Computed values

IrNbTa$_{14}$ (space group No. 65) by r²SCAN => Ta–Ir nearest-neighbor distance 2.79 Å, Ta–Nb nearest-neighbor distance 2.80 Å, shortest Ta–Ta bond length 2.83 Å
GaNiRhTi (space group No. 216) by r²SCAN => total solar absorptance of an opaque surface 48 %, VLT (10 nm film) 25 %, average interband contribution to Im(ε) in the 800–2500 nm range 44
Al$_{6}$CuMn$_{5}$ (space group No. 65) by r²SCAN (remark: metallic, and in good metals electrons carry most of the heat) => bulk-to-shear modulus ratio 1.35, v$_{l}$ 6.34 km/s, shear sound velocity 3.87 km/s, v$_{m}$ 4.27 km/s, θ$_{Debye}$ 531 K, lower limit of lattice thermal conductivity 1.4 W/m·K
CoNiPtRh (space group No. 119) by r²SCAN => bulk modulus B 230 GPa
Au7GaAl2 (space group C2/c) by r²SCAN => magnitude of the Al quadrupole coupling constant 4.24 MHz, maximum aluminum nuclear quadrupole resonance (NQR) frequency 1.18 MHz
In$_{2}$NaO$_{6}$Sb (space group No. 146) by r²SCAN => effective mass of holes in the a–b plane 4.8 m₀, hole effective mass along the c axis 7.9 m₀
CrB-type NiPr by r²SCAN => formation energy from the elements -0.2 eV atom⁻¹; vs lab value: formation enthalpy -56.2 kJ/mol (298 K, high temperature calorimetry)
Na6CoBr6Cl2 (space group R-3m) by HSE => theoretical bandgap energy 4.0 eV